[r2SCAN] CuCdAuSiSe2S2 in P21, monoclinic: density = 5.76 g/cm³, energy above competing phases = 64 meV/atom, cohesive energy = 3.47 eV/atom
[r2SCAN+rVV10] Sc3Ti5N8 in R-3m, rhombohedral: density = 5.03 g/cm³, energy above competing phases = 8 meV/atom, cohesive energy = 6.83 eV/atom, states at Fermi level = 0.35 per eV per atom
[r2SCAN] TlNbB2O6 in Pna21, orthorhombic: density = 5.03 g/cm³, energy above competing phases = -4 meV/atom, cohesive energy = 6.27 eV/atom
[r2SCAN] YNi4B in P6/mmm, hexagonal: density = 7.62 g/cm³, energy above competing phases = -22 meV/atom, cohesive energy = 5.28 eV/atom, states at Fermi level = 0.38 per eV per atom
[r2SCAN] Tl3WO7 in Cmcm, orthorhombic: density = 9.89 g/cm³, energy above competing phases = 39 meV/atom, cohesive energy = 4.43 eV/atom, states at Fermi level = 0.09 per eV per atom
[r2SCAN] Ag2AlBSe4 in I-4: density = 5.41 g/cm³, energy above competing phases = 37 meV/atom, cohesive energy = 3.63 eV/atom
[r2SCAN] double perovskite Sr2InOsO6: density = 7.29 g/cm³, energy above competing phases = -34 meV/atom, cohesive energy = 5.35 eV/atom
[r2SCANh] Mg4Hg3SnSi8P16 in I-4: density = 3.78 g/cm³, energy above competing phases = 50 meV/atom
[r2SCAN+rVV10] RuNbO4 in Cmmm, orthorhombic: density = 6.40 g/cm³, energy above competing phases = 99 meV/atom, cohesive energy = 6.22 eV/atom, states at Fermi level = 0.27 per eV per atom
[r2SCAN] CaLaNi2Ge2 in P-3m1, trigonal: density = 5.96 g/cm³, energy above competing phases = 50 meV/atom, cohesive energy = 4.47 eV/atom, states at Fermi level = 0.88 per eV per atom
[r2SCAN+U] Ni15PdSi8O32 in C2/m, monoclinic: density = 5.41 g/cm³, energy above competing phases = 28 meV/atom
[r2SCAN] Mg3Rh4Sn in Im-3m, cubic: density = 8.30 g/cm³, energy above competing phases = -9 meV/atom, cohesive energy = 4.40 eV/atom, states at Fermi level = 0.35 per eV per atom
[r2SCAN] B2 ZrCo in Pm-3m, no spin: density = 7.89 g/cm³, cohesive energy = 5.31 eV/atom, states at Fermi level = 1.166 per eV per atom [expt.: ZrCo (Pm-3m): density 7.7 g/cm³]
[r2SCAN] TiV4W in C2/m, monoclinic, no spin: density = 8.44 g/cm³, cohesive energy = 5.21 eV/atom, states at Fermi level = 1.449 per eV per atom
[r2SCAN+rVV10] TlIn7Te4Se16 in I-4, tetragonal: density = 5.77 g/cm³, energy above competing phases = 15 meV/atom, cohesive energy = 3.10 eV/atom
[r2SCAN] Os2Zn2B in Cmcm, orthorhombic: density = 13.71 g/cm³, energy above competing phases = 169 meV/atom, cohesive energy = 5.05 eV/atom, states at Fermi level = 0.53 per eV per atom
[r2SCAN] Rh2HfIn in I4/mmm, tetragonal: density = 12.46 g/cm³, energy above competing phases = -63 meV/atom, cohesive energy = 5.78 eV/atom, states at Fermi level = 0.28 per eV per atom
[r2SCAN] MgHf23N12 in Pmm2, orthorhombic: density = 12.94 g/cm³, energy above competing phases = 62 meV/atom, cohesive energy = 7.00 eV/atom, states at Fermi level = 0.36 per eV per atom
[r2SCAN] LiGaGe in P63mc, hexagonal: density = 4.85 g/cm³, energy above competing phases = 9 meV/atom, cohesive energy = 3.08 eV/atom, states at Fermi level = 0.01 per eV per atom [expt.: density 4.84 g/cm³ (hexagonal, from lattice constants)]
[r2SCAN] LaMnN2 in I-42d: density = 6.57 g/cm³, energy above competing phases = 217 meV/atom, cohesive energy = 5.11 eV/atom, states at Fermi level = 0.05 per eV per atom
[r2SCAN+U+rVV10] Zr4VO8 in C2, monoclinic: density = 5.34 g/cm³, energy above competing phases = 410 meV/atom, states at Fermi level = 0.19 per eV per atom
[r2SCAN+U] Co8GaO4(PO4)3F4 in P1: density = 4.47 g/cm³, energy above competing phases = 65 meV/atom
[r2SCAN] CaBe2N2 in I4/mcm: density = 2.73 g/cm³, energy above competing phases = -92 meV/atom, cohesive energy = 5.13 eV/atom
[r2SCAN+rVV10] Tl2ZrTe3 in C2/m, monoclinic: density = 7.45 g/cm³, energy above competing phases = -1 meV/atom, cohesive energy = 3.74 eV/atom